Calculated properties

1. O at an interstitial site in amorphous Ga-Zn oxide (Ga:Zn = 2:1 at. ratio), mean over 3 sites with 3 Ga around the defect's anion, Fermi level at the conduction band minimum, against ½O2: DFT-HSE06 (remark: a learned potential made the glass; not checked against measurements, and a related check on crystals missed) formation energy (charge -2) -1.97 eV
2. CH3CHI adsorbate on Ru(0001) predosed with 0.6 p-cymene per square nanometre, 1.59 nm² cell, cymene: p-cymene: rev-vdW-DF2 (remark: this method missed its lab check on clean surfaces) formation energy (against CH4(g), HI(g) and H2(g)) 1.96 eV
3. Ni(dmap) adsorbed on Al/Ni-terminated NiAl(110) precovered with 5.3 Al(CH3) per nm², 0.94 nm² cell, dmap: 1-dimethylamino-2-propoxide: r2SCAN+rVV10//rev-vdW-DF2 (remark: the same calculation in rev-vdW-DF2 missed its lab check on clean surfaces) formation energy (against Ni(s), CH4(g), H2O(g), NH3(g) and H2(g)) 4.56 eV, change in adsorption energy from the clean surface (positive if weaker) 0.61 eV
4. Ti(CH3CH(CH2)O)* on Si/Ti-terminated Ti5Si3(0001): optB88-vdW//rev-vdW-DF2 (remark: the same calculation in rev-vdW-DF2 missed its lab check) formation energy (against Ti(s), CH4(g), H2O(g) and H2(g)) -0.45 eV
5. near-interface O interstitial in Al2O3/Ge(001), 0.5 Å into the Ge from interface 2, the lower (001) face of Ge against Al2O3, bonded to 3 Ge at charge 0, bonded to 1 Al + 2 Ge at charge -2, Fermi level at the VBM of Ge, against O2 molecules: DFT-HSE06 (remark: one site in one model; includes a wider rearrangement of the stack; the defect moves or rebonds away from this site; not converged with the cell's size; its depth differs with its charge; not checked against measurements) formation energy (charge -2) -0.14 eV
6. Zr on Si's site near the interface of Hf0.5Zr0.5O2/SiO2 on Si(001), 0.4 Å into the amorphous SiO2 from interface 3, the second interface of SiO2 with Hf0.5Zr0.5O2, at a site bonded to 4 O, Fermi level at the VBM of Si, against hcp Zr and Si: DFT-HSE06 (remark: one site in one model; a hybrid's energy for a metal is a doubtful reference; not checked against measurements) formation energy (charge 0) -1.06 eV
7. interstitial H near the interface of HfO2 on GaAs(110), 6.2 Å into the GaAs from interface 2, the lower (110) face of GaAs against HfO2, bonded to 1 As + 1 Ga at charge +1, bonded to 1 Ga at charge -1, Fermi level at the VBM of GaAs, against H2 molecules: DFT-HSE06 (remark: one site in one model; its depth differs with its charge; not checked against measurements) formation energy (charge +1) 0.79 eV
8. interstitial hydrogen near the interface between amorphous Al2O3 and bixbyite In2O3(001), 1.2 Å into the amorphous Al2O3 from interface 1, bonded to 1 O at charge +1, bonded to 2 In at charge -1, Fermi level at the VBM of bixbyite In2O3, against H2 molecules: HISS (remark: one site in one model; its depth differs with its charge; not checked against measurements) formation energy (charge -1) 4.78 eV